Calculated properties

- LiGdF4 (I41/a): PBE (remark: of the electrons alone, at long wavelengths) refractive index 1.55, birefringence 0.0452
- B1 RbBr, on the r2SCAN+D4 structure: r²SCAN (remark: of the electrons alone, at long wavelengths) refractive index 1.56, birefringence 0.000; vs observed: refractive index = 1.53 (wavelength 1-8 um)
- NaI (Fm-3m), on the r2SCAN+rVV10 structure: r²SCAN (remark: of the electrons alone, at long wavelengths) refractive index 1.79, birefringence 0.000; vs observed: refractive index = 1.85 (emission peak 415 nm)
- K₂CrO₄ (Pnma): PBE (remark: of the electrons alone, at long wavelengths) refractive index 1.64, birefringence 0.0149; vs observed: refractive index = 1.74 (rhombic, at 589 nm)
- rhombohedral B₄C: r²SCAN (remark: of the electrons alone, at long wavelengths) refractive index 2.80, birefringence 0.282; vs observed: refractive index = 3.19 (at 18500 nm)
- BaLa₂ZnO₅ (I4/mcm): r2SCANh (remark: of the electrons alone, at long wavelengths) refractive index 2.05, birefringence 0.0249
- Cs₂W₃O₉(TeO₃) (P6₃), on the r2SCAN+D4 structure: r²SCAN (remark: of the electrons alone, at long wavelengths) refractive index 2.03, birefringence 0.154
- diamond cubic Si (Fd-3m): r2SCAN0 (remark: of the electrons alone, at long wavelengths) refractive index 3.25, birefringence 0.000; vs observed: refractive index = 3.4 (diamond, 300 K)